Calculated properties

DFT (PBEsol) run on CrMn2Co intermetallic (Fm-3m, #225) (remark: doubtful) finished: DOS near E_F (about ±0.2 eV) = 0.380 states/eV per atom, average Fermi velocity = 3.264 10⁵ m/s, spin polarisation of the electronic states near the Fermi level = 26.85 %, maximum spin magnetic moment on a single atom = 2.362 μ_B, E_MCA (positive: easy axis, negative: easy plane) = 0.000 meV atom⁻¹, magnetocrystalline anisotropy energy density (positive for an easy axis) = 0.000 MJ/m³
r²SCAN+SOC run on AlAs2Ga3N2 (P3m1, #156) finished: DOS near E_F (about ±0.2 eV) = 0.065 states/eV per atom